Computed values

According to r2SCAN+D3(BJ), a sheet of Ti4SSeTe6 has a density of states within about 0.2 eV of the Fermi energy of 0.382 states/eV per atom.

At the PET-OMat-S (machine-learned potential) level, elemental antimony (Pm-3m) shows a highest phonon frequency at q = 0 for the cell used in the calculation of 73.62 cm⁻¹.